Simulation summary

crystal; case; functional; remark; result
aqueous cleavage of the Si-O bond of Si-OH at a corner of the cube Si8O12, whose other corners bear H (a cluster model of SiO2) by OH⁻; 3 extra explicit H2O, [etchant] = 1 M, associative pathway; LC-ωPBE-D3(BJ)/SMD//B3LYP-D4; "this method missed its lab check; the change with temperature is unreliable"; log10 of the Eyring rate per bond in s⁻¹ (80 °C, 1 mol/L of etchant) 2.7
the aqueous cleavage of the Si-F bond of Si(OH)3-F by water; 4 further explicit waters, in pure water, associative path; ωB97M-V/C-PCM//B3LYP-D4; "this method missed its lab check; the change with temperature is unreliable"; "log10 of the Eyring rate per bond in s⁻¹ (80 °C, in pure water) -1.3; log10 of the Eyring rate per bond in s⁻¹ (160 °C, in pure water) -0.7"
acid hydrolysis of the In–N bond in the InN cluster model In(OH)2(H2O)-NHIn(OH)2(H2O) by aqueous H3O⁺; 1 M etchant, +3 explicit H2O, hydrolytic cleavage; PBE0-D3(BJ)/SMD//B3LYP-D4; "this method missed its lab check; the change with temperature is unreliable; the metal has fewer neighbors than in many solids, so may react far more easily than its film; the metal may hold too few waters; ωB97M-V's barriers on metals are below measured ones; forms with a further bridge, which can be much lower, were left out"; "log10 of the Eyring rate per bond in s⁻¹ (80 °C, 1 mol/L of etchant) 0.8; log10 of the Eyring rate per bond in s⁻¹ (160 °C, 1 mol/L of etchant) 3.2"
F⁻-induced Si-N bond cleavage of SiF2-NH within the SiF2NH(SiH2NH) ring in aqueous solution, modelling silicon nitride; 3 extra explicit H2O, [etchant] = 1 M, associative pathway; LC-ωPBE-D3(BJ)/SMD//B3LYP-D4; "this method missed its lab check; the change with temperature is unreliable; ωB97M-V's Si-N barriers are far below those from measured etch rates"; log10 of the Eyring rate per bond in s⁻¹ (80 °C, 1 mol/L of etchant) 6.0
breaking of the Si-N bond by F⁻(aq) in silicon nitride modeled as the cluster SiF3-N(SiH3)2; microsolvated with 1 extra H2O, 1 mol·L⁻¹ etchant, associative (via adduct); LC-ωPBE-D3(BJ)/SMD//B3LYP-D4; "this method missed its lab check; the change with temperature is unreliable; with so few waters the barrier may be far off; ωB97M-V's Si-N barriers are far below those from measured etch rates"; log10 of the Eyring rate per bond in s⁻¹ (80 °C, 1 mol/L of etchant) 2.2
the aqueous cleavage of the Si-O bond of Si(CH3)(OH)2-OSiH3 (a cluster model of a low-k organosilicate) by H3PO4; no further explicit waters, etchant at 1 mol/L, direct path with no adduct; r2SCAN-D4/SMD//B3LYP-D4; "this method missed its lab check; the change with temperature is unreliable"; "log10 of the Eyring rate per bond in s⁻¹ (80 °C, 1 mol/L of etchant) -3.1; log10 of the Eyring rate per bond in s⁻¹ (160 °C, 1 mol/L of etchant) -1.9"
Si-Si bond oxidation by H2O2 with F⁻ ions in aqueous solution, SiH(SiH3)(OH)-SiH3 cluster model of silicon; multi-step oxidation pathway, 3 extra explicit waters, 1 mol L⁻¹ pre-associated etchant; ωB97M-V/C-PCM//B3LYP-D4; "this method missed its lab check; the change with temperature is unreliable"; log10 of the Eyring rate per bond in s⁻¹ (80 °C, 1 mol/L of preassociated etchant) 1.6
wet-etch scission of the Si-Si bond of the Si-rich SiN_x model cluster SiH2(NH2)-SiH3 by HF2⁻; 3 extra explicit H2O, [etchant] = 1 M, associative pathway; r2SCAN-D4/SMD//B3LYP-D4; "this method missed its lab check; the change with temperature is unreliable"; log10 of the Eyring rate per bond in s⁻¹ (80 °C, 1 mol/L of etchant) 6.1
aqueous HfF3-OHf(OH)3 + HF reaction (Hf–O cleavage, HfO2 cluster model); extra explicit waters: 3, etchant: 1 M, path: new group binds to the metal first; PBE0-D3(BJ)/SMD//B3LYP-D4; "this method missed its lab check; the change with temperature is unreliable; the metal has fewer neighbors than in many solids, so may react far more easily than its film; the metal may hold too few waters; ωB97M-V's barriers on metals are below measured ones; forms with a further bridge, which can be much lower, were left out"; log10 of the Eyring rate per bond in s⁻¹ (80 °C, 1 mol/L of etchant) 4.2
aqueous-phase Ge–Ge cleavage reaction of GeH2(GeH3)-GeH3 (a cluster model for Ge) with HF; microsolvated by 2 additional H2O, c(etchant) = 1 mol/L, direct path without an adduct; r2SCAN-D4/SMD//B3LYP-D4; "this method missed its lab check; the change with temperature is unreliable; ωB97M-V's barriers for Ge and SiGe are far above those from measured etch rates"; log10 of the Eyring rate per bond in s⁻¹ (80 °C, 1 mol/L of etchant) -12.8
SiH(SiH3)2-H cluster (silicon model) with its Si-H bond oxidized by H2O2 and HF in aqueous solution; one-step oxidation by 1 molar preassociated etchant with 3 added explicit waters; ωB97M-V/C-PCM//B3LYP-D4; "this method missed its lab check; the change with temperature is unreliable"; log10 of the Eyring rate per bond in s⁻¹ (80 °C, 1 mol/L of preassociated etchant) -10.9
aqueous Al(OH)2(H2O)-NHAl(OH)2(H2O) + HCl reaction (Al–N cleavage, AlN cluster model); explicit solvation by 3 extra waters, 1 molar etchant in preassociated form, direct channel, not via an adduct; DLPNO-CCSD(T)/CBS//B3LYP-D4 plus ωB97M-V/SMD solvation; "this method missed its lab check; the change with temperature is unreliable; the metal has fewer neighbors than in many solids, so may react far more easily than its film; the metal may hold too few waters; ωB97M-V's barriers on metals are below measured ones; forms with a further bridge, which can be much lower, were left out"; log10 of the Eyring rate per bond in s⁻¹ (80 °C, 1 mol/L of preassociated etchant) 3.7
aqueous Si(OH)3-OSi(OH)2F + H3PO4 reaction (Si–O cleavage, SiO2 cluster model); 3 extra explicit H2O, [etchant] = 1 M, associative pathway; ωB97M-V/C-PCM//B3LYP-D4; "this method missed its lab check; the change with temperature is unreliable"; "log10 of the Eyring rate per bond in s⁻¹ (80 °C, 1 mol/L of etchant) -0.1; log10 of the Eyring rate per bond in s⁻¹ (160 °C, 1 mol/L of etchant) 0.0"
the aqueous cleavage of the Si-N bond of Si(NH2)3-NH2 (a cluster model of silicon nitride) by acid hydrolysis with H3O⁺; 2 further explicit waters, etchant at 1 mol/L, associative path; PBE0-D3(BJ)/SMD//B3LYP-D4; "this method missed its lab check; the change with temperature is unreliable; ωB97M-V's Si-N barriers are far below those from measured etch rates"; "log10 of the Eyring rate per bond in s⁻¹ (80 °C, 1 mol/L of etchant) 7.6; log10 of the Eyring rate per bond in s⁻¹ (160 °C, 1 mol/L of etchant) 8.9"
the aqueous cleavage of the Ga-O bond of GaCl2(H2O)-OGa(OH)2(H2O) (a cluster model of Ga2O3) by HCl; 3 further explicit waters, etchant at 1 mol/L, its parts already together, a path on which the metal first binds the new group; PBE0-D3(BJ)/SMD//B3LYP-D4; "this method missed its lab check; the change with temperature is unreliable; the metal has fewer neighbors than in many solids, so may react far more easily than its film; the metal may hold too few waters; ωB97M-V's barriers on metals are below measured ones; forms with a further bridge, which can be much lower, were left out"; log10 of the Eyring rate per bond in s⁻¹ (80 °C, 1 mol/L of preassociated etchant) 6.4
the aqueous cleavage of the Ti-O bond of Ti(OH)3-OTi(OH)3 (a cluster model of TiO2) by two HF; 3 further explicit waters, etchant at 1 mol/L, its parts already together, a path on which the metal first binds the new group; ωB97M-V/C-PCM//B3LYP-D4; "this method missed its lab check; the metal has fewer neighbors than in many solids, so may react far more easily than its film; the metal may hold too few waters; ωB97M-V's barriers on metals are below measured ones; forms with a further bridge, which can be much lower, were left out"; log10 of the Eyring rate per bond in s⁻¹ (25 °C, 1 mol/L of preassociated etchant) 2.4
aqueous Y(OH)F(H2O)-OY(OH)2(H2O) + HF reaction (Y–O cleavage, Y2O3 cluster model); extra explicit waters: 3, etchant: 1 M, path: new group binds to the metal first; LC-ωPBE-D3(BJ)/SMD//B3LYP-D4; "this method missed its lab check; the change with temperature is unreliable; the metal has fewer neighbors than in many solids, so may react far more easily than its film; the metal may hold too few waters; ωB97M-V's barriers on metals are below measured ones; forms with a further bridge, which can be much lower, were left out"; log10 of the Eyring rate per bond in s⁻¹ (80 °C, 1 mol/L of etchant) 8.4
the aqueous cleavage of the Si-Si bond of Si(SiH3)(OH)2-SiH3 (a cluster model of silicon) by OH⁻; 6 further explicit waters, etchant at 1 mol/L, associative path; r2SCAN-D4/SMD//B3LYP-D4; "this method missed its lab check; the change with temperature is unreliable"; log10 of the Eyring rate per bond in s⁻¹ (80 °C, 1 mol/L of etchant) 4.4
the aqueous cleavage of the Si-N bond of Si(OSiH3)2(NH2)-NHSiH3 (a cluster model of silicon oxynitride) by HF2⁻ with NH4⁺; 3 further explicit waters, etchant at 1 mol/L, its parts already together, associative path; PBE0-D3(BJ)/SMD//B3LYP-D4; "this method missed its lab check; the change with temperature is unreliable; probably overstates the barrier, as another protonated group would leave first; ωB97M-V's Si-N barriers are far below those from measured etch rates"; log10 of the Eyring rate per bond in s⁻¹ (80 °C, 1 mol/L of preassociated etchant) 6.4
aqueous reaction of HF with Si(OH)3–NHSiH3 (a molecular model of silicon nitride) to cleave the Si–N linkage; 2 extra explicit H2O, [etchant] = 1 M, associative pathway; PBE0-D3(BJ)/SMD//B3LYP-D4; "this method missed its lab check; the change with temperature is unreliable; ωB97M-V's Si-N barriers are far below those from measured etch rates"; log10 of the Eyring rate per bond in s⁻¹ (80 °C, 1 mol/L of etchant) 2.9
wet-etch step in which aqueous HF2⁻ breaks the Ti-O bond of the TiO2 cluster model Ti(OH)2F-OTi(OH)3; extra explicit waters: 3, etchant: 1 M, path: new group binds to the metal first; ωB97M-V/C-PCM//B3LYP-D4; "this method missed its lab check; the metal has fewer neighbors than in many solids, so may react far more easily than its film; the metal may hold too few waters; ωB97M-V's barriers on metals are below measured ones; forms with a further bridge, which can be much lower, were left out"; log10 of the Eyring rate per bond in s⁻¹ (25 °C, 1 mol/L of etchant) 1.3
OH⁻-induced Si-H bond rupture in the Si(CH3)3-H cluster of hydrogen-rich SiC or SiCO in water; 3 extra explicit H2O, [etchant] = 1 M, associative pathway; LC-ωPBE-D3(BJ)/SMD//B3LYP-D4; "this method missed its lab check; the change with temperature is unreliable"; log10 of the Eyring rate per bond in s⁻¹ (80 °C, 1 mol/L of etchant) -1.3
aqueous cleavage of the Hf-O bond of Hf(OH)3-OAl(OH)2(H2O) (a cluster model of doped or mixed HfO2) by F⁻; extra explicit waters: 3, etchant: 1 M, path: new group binds to the metal first; ωB97M-V/C-PCM//B3LYP-D4; "this method missed its lab check; the change with temperature is unreliable; the metal has fewer neighbors than in many solids, so may react far more easily than its film; the metal may hold too few waters; ωB97M-V's barriers on metals are below measured ones; forms with a further bridge, which can be much lower, were left out"; log10 of the Eyring rate per bond in s⁻¹ (80 °C, 1 mol/L of etchant) 5.0
Sc-N bond cleavage of ScCl2(H2O)-NHSc(OH)2(H2O) by aqueous H2O2 on a path conserving the O-O bond of H2O2, with ScCl2(H2O)-NHSc(OH)2(H2O) a cluster model of ScN; extra explicit waters: 3, etchant: 1 M, path: new group binds to the metal first; PBE0-D3(BJ)/SMD//B3LYP-D4; "this method missed its lab check; the change with temperature is unreliable; rough, as its top isn't a saddle; the metal has fewer neighbors than in many solids, so may react far more easily than its film; the metal may hold too few waters; ωB97M-V's barriers on metals are below measured ones; forms with a further bridge, which can be much lower, were left out"; log10 of the Eyring rate per bond in s⁻¹ (80 °C, 1 mol/L of etchant) 4.7